DFT results

At the PBE+D3(BJ) level, CdZn3O4 (Cm) (+2% uniaxial strain along [100], other dimensions held) shows an electron band mass of 0.09 m_0.